At the PET-OMat-S (machine-learned potential) level, Y3Ni2AuIn3 (P-62m) shows a lowest zone-center optical phonon frequency (negative if imaginary) of 74.48 cm⁻¹.
At the DFT-PBEsol level, SnGe<sub>3</sub>S<sub>2</sub>Se<sub>2</sub> (R3m, No. 160) shows a lowest zone-center optical phonon frequency (negative if imaginary) of 49.71 cm⁻¹.
According to PET-MAD-S 1.6 (machine-learned potential), the Ru-Rh-Pt-Al compound RuRhPt<sub>2</sub>Al<sub>4</sub> (P4mm, No. 99) has a lowest zone-center optical phonon frequency (negative if imaginary) of 73.21 cm⁻¹.
At the rVV10 level, Te<sub>2</sub>As<sub>2</sub>S (R-3m, No. 166) shows a lowest zone-center optical phonon frequency (negative if imaginary) of 39.58 cm⁻¹.